DFT results

formula	system	theory	remark	result
hafnium on the silicon site near the interface of o-Hf0.5Zr0.5O2(100) on a-SiO2	a-SiO2 side, 1.2 Å from interface 2, site with 4 O nearest neighbors	TASK	one site in one model; a metastable level in HSE06; its rebonding leaves an atom further out short of a bond; the same calculation in HSE06 missed its lab check	Et − EV (+1/0, o-Hf0.5Zr0.5O2) 0.15 eV
an O vacancy with added Cl near the interface of orthorhombic Hf0.5Zr0.5O2(100) on amorphous Al2O3	0.0 Å into the amorphous Al2O3 from interface 1	HSE06 hybrid DFT	one site in one model; one charge is only metastable; this method missed its lab check	Et − EV (-2/-3, o-Hf0.5Zr0.5O2) 5.84 eV